Simulation summary

[r²SCAN] Al2Nb (space group Cmmm) (remark: metallic, and in good metals electrons carry most of the heat): Pugh's ratio B/G = 1.54, speed of sound (longitudinal) = 7.09 km s⁻¹, transverse sound velocity = 4.18 km s⁻¹, average sound velocity = 4.63 km s⁻¹, Debye temperature θD = 546 K, minimum lattice thermal conductivity κ_min = 1.3 W m⁻¹ K⁻¹